## ScNi₅ in F4̄3m, +1.6% biaxial strain in the (111) plane, other dimensions held
DFT (r2SCAN) results
remark: without LO-TO splitting
highest-frequency Γ mode without LO–TO splitting: 378 cm^-1

## Cu₂GeCl₆ in R3̄, on the lattice of Cu2SnCl6
rVV10 results
remark: without LO-TO splitting
highest-frequency Γ mode without LO–TO splitting: 267 cm^-1

## RbLiZrF₆ in P312
DFT (r2SCAN) results
remark: without LO-TO splitting
highest-frequency Γ mode without LO–TO splitting: 576 cm^-1

## Cu₂SiS₃ in Cmc2₁, +2% uniaxial strain along [100], other dimensions held
DFT (r2SCAN) results
remark: without LO-TO splitting
highest-frequency Γ mode without LO–TO splitting: 540 cm^-1